Simulation summary

At the HSE06@PBE level, Zn4S2SeTe in P3m1 (+1% uniaxial strain along [0001]) shows a calculated minimum direct band gap of 1.032 eV.

At the TM level, W2Ca2N5 in C2/m (+4.5% [010]/[001] shear strain) shows an electronic density of states near the Fermi level (within about 0.2 eV) of 0.196 states/eV per atom.